DFT results

At the RPBE level, Th at the coincidence interface of Ir(111) with bcc Ta(110) (one solute atom per 0.77 nm², matched at 6:5 surface cells, rotated by 19.5°, Ta strained by 0.8% and -1.3%) (remark: not checked against measurements; an idealized interface, with no sites tried inside the Ta) shows a segregation energy at the most stable site, relative to a substitutional site in bulk Ir (negative = favorable segregation) of -0.64 eV.
At the r²SCAN level, F at the Σ3 (112)[1-10] symmetric tilt grain boundary in fcc Ir (substituting on the most compressed Ir site, one solute atom per 0.72 nm²) (remark: this method missed its lab check) shows a segregation energy from substitutional solution in bulk iridium (negative when the solute is bound) of 0.06 eV.
According to r²SCAN, interfacial W in the Ir(111)/SiO₂(0001) coincidence interface (crystalline SiO₂, α-quartz structure, O-terminated) (solute replacing the most open Ir atom, one per 0.83 nm², 13:4 surface-cell coincidence, 13.9° rotation, strain on SiO₂ -0.4% and -0.4%) (remark: not checked against measurements; an idealized interface, with no sites tried inside the SiO2; the partner has distorted) has a segregation energy from substitutional solution in bulk iridium (negative when the solute is bound) of 0.41 eV.
According to RPBE, Al at the coincidence interface of Ir(111) with N-terminated TiN(111) (one solute atom per 1.02 nm², matched at 16:13 surface cells, rotated by 13.9°, TiN strained by 0.8% and 0.8%) (remark: not checked against measurements; an idealized interface, with no sites tried inside the TiN) has a segregation energy at the most stable site, relative to a substitutional site in bulk Ir (negative = favorable segregation) of -0.77 eV.